{"formula": "Ga4B2As3Sb3", "sg": "P3m1", "xc": "N12", "remark": "without LO-TO splitting", "top zone-centre optical mode [1/cm]": 631}
{"formula": "tetragonal Au1 Cu1 Li1 P1 Se4", "sg": "I-4", "case": "+0.5% uniaxial strain along [001]", "xc": "HSE06 hybrid DFT", "remark": "without LO-TO splitting", "top zone-centre optical mode [1/cm]": 415}
{"formula": "orthorhombic Au4 Ba2 Ga1 In2 Zn1", "sg": "C222", "case": "+1% biaxial strain in the (001) plane", "xc": "r2SCAN meta-GGA", "remark": "without LO-TO splitting", "top zone-centre optical mode [1/cm]": 150}
{"formula": "ScTiCu2", "sg": "Pmma", "xc": "SevenNet-l3i5 (machine-learned potential)", "remark": "doubtful; without LO-TO splitting", "top zone-centre optical mode [1/cm]": 249}
{"formula": "cubic diamond (carbon)", "case": "-1% uniaxial strain along [110]", "experiment": "unstrained C (diamond, Fd-3m): highest zone-centre phonon 1332 cm⁻¹ (single crystal, T2g, Raman)", "xc": "DFT (PBEsol)", "remark": "without LO-TO splitting", "top zone-centre optical mode [1/cm]": 1335}
{"formula": "Li3NbO4", "sg": "I4/mmm", "case": "at 3 GPa", "xc": "DFT (PBEsol)", "remark": "without LO-TO splitting", "top zone-centre optical mode [1/cm]": 691}
{"formula": "AlSiS3", "sg": "P-31m", "case": "on the lattice of InSiS3", "xc": "HSE06+D3", "remark": "without LO-TO splitting", "top zone-centre optical mode [1/cm]": 627}
{"formula": "tetragonal Ba2 Hf2 O7 Sr1", "sg": "I4/mmm", "xc": "PET-MAD-S 1.6 (machine-learned potential)", "remark": "without LO-TO splitting", "top zone-centre optical mode [1/cm]": 743}
{"formula": "orthorhombic Au1 Sn2", "sg": "Pnnm", "case": "+3% biaxial strain in the (010) plane", "xc": "r2SCAN meta-GGA", "remark": "without LO-TO splitting", "top zone-centre optical mode [1/cm]": 157}
{"formula": "trigonal As2 Ba1 O8 Ti1", "sg": "P-3", "xc": "MACE-MPA-0+D3(BJ) (machine-learned potential)", "remark": "without LO-TO splitting", "top zone-centre optical mode [1/cm]": 892}
{"formula": "rhombohedral Cu4 Ni2 Sb3 Sn3", "sg": "R32", "case": "+3% biaxial strain in the (11-20) plane, other dimensions held", "xc": "PET-OMat-S (machine-learned potential)", "remark": "without LO-TO splitting", "top zone-centre optical mode [1/cm]": 193}
{"formula": "orthorhombic K2 Li2 Se4 Ti1", "sg": "C222", "case": "+2.25% shear strain between [100] and [001]", "xc": "r2SCAN meta-GGA", "remark": "without LO-TO splitting", "top zone-centre optical mode [1/cm]": 449}
{"formula": "cubic rubidium hexafluorotantalate(V) (RbTaF6)", "sg": "Fm-3m", "case": "+2% uniaxial strain along [111]", "xc": "DFT (PBEsol)", "remark": "without LO-TO splitting", "top zone-centre optical mode [1/cm]": 680}
{"formula": "Na3TeF", "sg": "Pm-3m", "xc": "DFT (PBEsol)", "remark": "without LO-TO splitting", "top zone-centre optical mode [1/cm]": 243}
{"formula": "tetragonal aluminum monophosphide (AlP)", "sg": "P42/mnm", "xc": "r2SCAN meta-GGA", "remark": "without LO-TO splitting", "top zone-centre optical mode [1/cm]": 468}
{"formula": "rhombohedral Ge1 S4 Sc2", "sg": "R-3m", "xc": "PET-OMat-S+D3(BJ) (machine-learned potential)", "remark": "without LO-TO splitting", "top zone-centre optical mode [1/cm]": 377}
{"formula": "trigonal C2 Ge3 Pb1", "sg": "P3m1", "case": "at 5 GPa", "xc": "DFT-LDA", "remark": "without LO-TO splitting", "top zone-centre optical mode [1/cm]": 693}
{"formula": "monoclinic Cl2 I4 K2 Ti1", "sg": "C2/m", "xc": "HSE06 hybrid DFT", "remark": "without LO-TO splitting", "top zone-centre optical mode [1/cm]": 364}
{"formula": "tetragonal Au1 Pt1 Zn1", "sg": "I4mm", "xc": "DFT (PBEsol)", "remark": "without LO-TO splitting", "top zone-centre optical mode [1/cm]": 205}
{"formula": "monoclinic Al1 Ga1 Se4 Y6", "sg": "C2/m", "case": "+1.5% biaxial strain in the (001) plane, other dimensions held", "xc": "DFT (PBEsol)", "remark": "without LO-TO splitting", "top zone-centre optical mode [1/cm]": 288}
{"formula": "cubic Al1 Cu2 Mn1", "sg": "Fm-3m", "case": "on the lattice of MnNi2Al", "xc": "DFT (PBEsol)", "remark": "without LO-TO splitting", "top zone-centre optical mode [1/cm]": 328}
{"formula": "CrFe4Cu", "sg": "F-43m", "xc": "r2SCAN meta-GGA", "remark": "without LO-TO splitting", "top zone-centre optical mode [1/cm]": 397}
{"formula": "tetragonal ordered Ti0.5Zr0.5Cu", "sg": "P4mm", "xc": "r2SCAN meta-GGA", "remark": "without LO-TO splitting", "top zone-centre optical mode [1/cm]": 272}
{"formula": "CaCdAsH", "sg": "P63mc", "case": "on the lattice of CaCdPH", "xc": "DFT (PBEsol)", "remark": "without LO-TO splitting", "top zone-centre optical mode [1/cm]": 1386}